| compound | space group | theory | remark | total magnetic moment per atom [Bohr magnetons per atom] |
|---|---|---|---|---|
| jeppeite (K2Ti6O13) | - | HSEsol | - | 0.00 |
| ScV2O6 | P1, triclinic | r2SCAN+U | the magnetic order is undecided | 0.04 |
| Ca12V7MoO32 | P1, triclinic | DFT (r2SCAN) | the magnetic order is undecided | 0.02 |
| Ca3SiO4Cl2 | P21/c | DFT (r2SCAN) | - | 0.00 |